Within DFT-HSE06, the Li_i–C_O complex in monoclinic Ga2O3 (charge 0, spin 1/2, on the O site with 4 Ga at a mean 2.01 Å, about C1 symmetry, nucleus: Ga with 3 O at 1.82 to 1.94 Å, 1 C at 1.92 Å and 1 Li at 2.33 Å, 1.92 Å from the atom with the most spin) (remark: this charge is never the stable one; the isotropic part lacks core polarization) is found to have a ⁶⁹Ga A-tensor eigenvalue of least magnitude of -131 MHz, a ⁶⁹Ga principal hyperfine coupling constant (second largest in magnitude) of -143 MHz and a principal value of A(⁶⁹Ga) with the greatest magnitude of -144 MHz.